Calculations on a surface Ti atom (bonded to 5 N, and to O of the adsorbate; 0.2 Å above the adsorbate-free surface's top heavy atom) beside the adsorbed product of the step MeOH → OMe* + H* (MeOH dissociates at a bond to H) on bare TiN (100) substrate (coverage 0.86 × 10¹⁴ cm⁻²) with RPBE ΔSCF on r2SCAN+rVV10 geometries (remark: its lab check passed, but had no case like this; the program warned about the relaxation's electronic state; its calibration, in a metal, may not carry over; the product may have lower forms) yield a BE(Ti 2p3/2) relative to the Fermi edge with single-line experimental calibration of 455.52 eV.